When the Y–Si complex (Y_{Hf}–Si_{Hf}) in baddeleyite-type HfO₂ (charge 0, spin 1/2, about C1 symmetry, nucleus: Y with 7 O at 2.14 to 2.77 Å, part of the defect, 4.58 Å from the atom with the most spin) is calculated with DD-PBE0 on HSE06 geometries (remark: a lower, rearranged state exists), the Voronoi spin population of the atom is 0.003 electrons.